Within r2SCAN, Ge2ON2 [Imm2] (at 300 K) is found to have a lattice thermal conductivity of 60 W/(m K), an isotopically pure lattice thermal conductivity of 65 W/(m K), a lattice thermal conductivity in 100 nm grains of 26 W/(m K), a lattice thermal diffusivity of 30 mm²/s, an isochoric heat capacity of 2.01 MJ/(m³ K) and a heat capacity weighted anharmonic linewidth percent of frequency of 0.70.